Crystal  Space group  Theory  Result
Ag3GeP7  P21/m  r²SCAN  mean Bader basin volume (Ag) 19.8 Å³; mean Bader basin volume (Ge) 17.3 Å³; mean Bader basin volume (P) 19.2 Å³
Ag2CuFeF7  C2/c  r²SCAN+U  gap slope with pressure -25.4 meV/GPa; calculated gap slope with log volume 1.74 eV; calculated least direct gap slope with log volume 1.64 eV; log moment slope with log volume 0.01; hydrostatic bulk modulus 68.6 GPa